Computed values

tetragonal LaMgGeF (space group P4/nmm) by DFT-r2SCAN -> field gradient Vzz (La) 7.70 ×10²¹ V/m², field gradient's asymmetry (La) 0.00, quadrupole coupling size (La) 38.4 MHz, highest NQR line (La) 8.22 MHz, field gradient Vzz (Mg) -0.23 ×10²¹ V/m², field gradient's asymmetry (Mg) 0.00
monoclinic cobalt rhodium sulfide (CoRhS4) (space group P2_1/c) by DFT-r2SCAN -> field gradient Vzz (Co) 2.40 ×10²¹ V/m², field gradient's asymmetry (Co) 0.67, quadrupole coupling size (Co) 24.4 MHz, highest NQR line (Co) 4.97 MHz, field gradient Vzz (Rh) -4.47 ×10²¹ V/m², field gradient's asymmetry (Rh) 0.50
PbBiO2I (space group Cmcm) by DFT-r2SCAN -> field gradient Vzz (O) -3.48 ×10²¹ V/m², field gradient's asymmetry (O) 0.77, quadrupole coupling size (O) 2.16 MHz, highest NQR line (O) 0.592 MHz, field gradient Vzz (I) 9.21 ×10²¹ V/m², field gradient's asymmetry (I) 0.04
monoclinic NaCaMgFeSi4O12 (space group C2) by r2SCAN+U -> field gradient Vzz (Fe) -2.69 ×10²¹ V/m², field gradient's asymmetry (Fe) 0.28
trigonal intermetallic La3Ag2In (space group P-3m1) by DFT-r2SCAN -> field gradient Vzz (In) -1.88 ×10²¹ V/m², field gradient's asymmetry (In) 0.00, quadrupole coupling size (In) 35.1 MHz, highest NQR line (In) 5.86 MHz
monoclinic RbWO(P2O7) (space group P2_1/c) by r2SCAN+U -> field gradient Vzz (Rb) 3.88 ×10²¹ V/m², field gradient's asymmetry (Rb) 0.45, quadrupole coupling size (Rb) 12.5 MHz, highest NQR line (Rb) 6.47 MHz, field gradient Vzz (W) -3.64 ×10²¹ V/m², field gradient's asymmetry (W) 0.71
monoclinic Cu2SO4 (space group C2/c) by DFT-r2SCAN -> field gradient Vzz (Cu) -5.83 ×10²¹ V/m², field gradient's asymmetry (Cu) 0.17, quadrupole coupling size (Cu) 31.0 MHz, highest NQR line (Cu) 15.6 MHz, field gradient Vzz (S) -0.80 ×10²¹ V/m², field gradient's asymmetry (S) 0.30
RbHIBr (space group Pm) by r2SCAN+rVV10 -> field gradient Vzz (Br) 35.8 ×10²¹ V/m², field gradient's asymmetry (Br) 0.09, quadrupole coupling size (Br) 267 MHz, highest NQR line (Br) 134 MHz
rhombohedral intermetallic YNi2Al (space group R-3m) by DFT-r2SCAN -> field gradient Vzz (Al) 4.18 ×10²¹ V/m², field gradient's asymmetry (Al) 0.00, quadrupole coupling size (Al) 14.8 MHz, highest NQR line (Al) 4.44 MHz
SnC5ONH4SCl (space group P-1) by r2SCAN+rVV10 -> field gradient Vzz (N) 5.90 ×10²¹ V/m², field gradient's asymmetry (N) 0.68, quadrupole coupling size (N) 2.91 MHz, highest NQR line (N) 2.68 MHz, field gradient Vzz (Sn) -24.8 ×10²¹ V/m², field gradient's asymmetry (Sn) 0.36
triclinic Bi4Mg(P2O7)4 (space group P1) by DFT-r2SCAN -> field gradient Vzz (Mg) 2.79 ×10²¹ V/m², field gradient's asymmetry (Mg) 0.21, quadrupole coupling size (Mg) 13.4 MHz, highest NQR line (Mg) 3.99 MHz
orthorhombic lanthanum rhodium palladium germanide (La2RhPdGe4) (space group Amm2) by DFT-r2SCAN -> field gradient Vzz (Rh) -2.13 ×10²¹ V/m², field gradient's asymmetry (Rh) 0.85, field gradient Vzz (Pd) -3.06 ×10²¹ V/m², field gradient's asymmetry (Pd) 0.69, quadrupole coupling size (Pd) 48.9 MHz, highest NQR line (Pd) 13.6 MHz
triclinic rubidium tin sulfide (Rb2SnS3) (space group P-1) by r2SCAN+rVV10 -> field gradient Vzz (Sn) -14.5 ×10²¹ V/m², field gradient's asymmetry (Sn) 0.92
rhombohedral intermetallic Ba2Mg3In (space group R-3m) by DFT-r2SCAN -> field gradient Vzz (Ba) -1.55 ×10²¹ V/m², field gradient's asymmetry (Ba) 0.00, quadrupole coupling size (Ba) 8.84 MHz, highest NQR line (Ba) 4.42 MHz, field gradient Vzz (Mg) -0.26 ×10²¹ V/m², field gradient's asymmetry (Mg) 0.04
tetragonal manganese cobalt germanide (MnCoGe) (space group P4/nmm) by DFT-r2SCAN -> field gradient Vzz (Mn) -3.33 ×10²¹ V/m², field gradient's asymmetry (Mn) 0.00, quadrupole coupling size (Mn) 26.6 MHz, highest NQR line (Mn) 7.98 MHz, field gradient Vzz (Co) -0.93 ×10²¹ V/m², field gradient's asymmetry (Co) 0.00
monoclinic calcium silver germanide (Ca2Ag2Ge) (space group C2/c) by DFT-r2SCAN -> field gradient Vzz (Ge) -3.44 ×10²¹ V/m², field gradient's asymmetry (Ge) 0.29, quadrupole coupling size (Ge) 16.3 MHz, highest NQR line (Ge) 2.70 MHz